Simulation summary

At the r²SCAN+rVV10 level, a P substitutional on Se in orthorhombic GeAsSe in #52 shows a distance from the P atom to its nearest neighbour, Ge (charge +1) of 2.31 Å, a displacement of the P atom from the lattice site (charge +1) of 0.79 Å, a distance from the P atom to its nearest neighbour, Ge (charge 0) of 2.30 Å, a displacement of the P atom from the lattice site (charge 0) of 0.22 Å, a distance from the P atom to its nearest neighbour, Ge (charge -1) of 2.26 Å and a displacement of the P atom from the lattice site (charge -1) of 0.14 Å.